First-principles data

cubic La2AgSi (space group Fm-3m) by PBEsol => volume 25.4 Å3/atom
orthorhombic ScBiOS2 (space group Ima2) by PBEsol => density 5.998 g/cm3, mean nearest-neighbour (NN) spacing 2.342 Å, cell length a 5.492 Å, b 6.467 Å, unit-cell parameter c 10.41 Å, Sc-site bond length averaged over the 2 nearest neighbours 2.058 Å
rhombohedral Au2SnSb (space group R-3m) by MACE-MPA-0 (machine-learned potential) => volume 24.0 Å3/atom
HgCdSe2 (space group Cm), at 4 GPa by Stillinger-Weber (force field) => minimum optical phonon frequency ω_min at the Γ point (imaginary modes negative) 53.84 cm-1
Cu2SnBr6 (space group R-3), at 8 GPa by HSE06+D3 => minimum optical phonon frequency ω_min at the Γ point (imaginary modes negative) 33.91 cm-1
fluorite-type FeSi2 by LDA (remark: without LO-TO splitting) => ω_max(Γ) 331 cm-1
monoclinic Sc8Si3C3 (space group C2) by SG4 => volume 16.5 Å3/atom
Mg2HgZnTe4 (space group Pmm2), +1.6% biaxial strain in the (100) plane by r2SCAN+D3(BJ) => minimum optical phonon frequency ω_min at the Γ point (imaginary modes negative) 26.40 cm-1
orthorhombic Ba2Au3Pb (space group Pmm2), on the lattice of Ba2Au3Ge by HSE06 => computed E_gap 0.00 eV
tetragonal CuAl3Sb2Te2 (space group P-4m2) by PET-OMAD-S (machine-learned potential) => Hill-averaged shear modulus GH 26.59 GPa, Hill Young's modulus EH 68.45 GPa, c11 96.10 GPa, c12 24.53 GPa, c13 41.79 GPa, c33 73.97 GPa
tetragonal BeCd4Se5 (space group I-4) by SCAN (remark: doubtful: it includes the strain energy of another functional's geometry) => E_f -0.72 eV atom⁻¹
monoclinic MgCuSe2 (space group Cm) by PBEsol => density of states within about 0.2 eV of the Fermi energy 0.586 states/eV per atom
trigonal MgTlBiCl6 (space group P312), +1.2% biaxial strain in the (11-20) plane by RS-DDH => computed lowest direct bandgap 5.557 eV
orthorhombic PtPdAgIn (space group Pmmm) by PBEsol => minimum optical phonon frequency ω_min at the Γ point (imaginary modes negative) 96.01 cm-1
BeCdO2 (space group I-42d), at 12 GPa by N12-SX => computed E_gap 3.18 eV
MgCrCl6 (space group R-3) by PBEsol => magnetic moment 0.25 μB per atom